Computed values

At the r²SCAN level, NiCuGa (Cm) shows an occupation n_3d per Ni atom of 8.9, an E_F-referenced center of mass of the occupied Ni 3d partial DOS of -1.93 eV, an occupation n_3d per Cu atom of 9.7, an E_F-referenced center of mass of the occupied Cu 3d partial DOS of -3.49 eV, an occupation n_4s per Ga atom of 1.2 and an E_F-referenced center of mass of the occupied Ga 4s partial DOS of -7.56 eV.

At the r2SCAN+rVV10 level, ZrF (R-3m) shows a ħω_p of 1.55 eV, an rms band velocity at the Fermi level of 2.62 ×10⁵ m/s, a ρ·λ of 59.1 ×10⁻¹⁶ Ω m², a ħω_p,min of 0.76 eV, an ω_p,max of 1.83 eV and an electrical resistivity times electron mean free path (ρ·λ) for transport along the best axis of 46.0 ×10⁻¹⁶ Ω m².

At the r²SCAN level, Fe2Sr2Ge2N (#12) shows a Curie–Weiss temperature of -1450 K.

At the r2SCAN+rVV10 level, BaPtS2 (Cmcm) shows a NN Pt–S separation of 2.37 angstrom and a NN Ba–S separation of 3.13 angstrom.

According to r²SCAN, SnCo5Sc12 (#71) has a calculated band gap of 0.00 eV.

According to r²SCAN, Pd6Fe2Sb (#69) has a cell volume per atom of 15.2 Å³/atom.

According to r2SCAN+U, A-site-ordered perovskite YCu3Mn4O12 (Im-3) has an electric field gradient asymmetry η at the manganese nucleus of 0.00, a magnitude of C_Q(Mn) of 10.1 MHz, a highest ν_NQR(Mn) of 3.03 MHz, an electric field gradient V_zz at O of -7.93 ×10²¹ V/m², an electric field gradient asymmetry η at the oxygen nucleus of 0.89 and a magnitude of C_Q(O) of 4.91 MHz.

According to r²SCAN, ZnMg3Ca (#11) has a Ca 3d partial density of states at the Fermi level per eV per Ca atom of 0.68 and a Zn 3d partial density of states at the Fermi level per eV per Zn atom of 0.004.

According to r²SCAN, Ni4MgP2 (#166) has an occupation n_3d per Ni atom of 8.9, an E_F-referenced center of mass of the occupied Ni 3d partial DOS of -2.43 eV, an occupation n_3p per P atom of 4.0 and an E_F-referenced center of mass of the occupied P 3p partial DOS of -5.55 eV.

According to HSE06, ScGdBr6 (#5) has a calculated band gap of 4.20 eV.

At the r²SCAN level, AuRh2Nb3 (#123) shows a hyperbolic bandwidth of 0.00 eV and a mean imaginary part of the interband dielectric function from 800 to 2500 nm of 51.

At the r2SCAN with spin–orbit coupling level, CdZnO2 (P3m1) shows a r2SCAN-calculated gap including spin-orbit effects of 0.42 eV.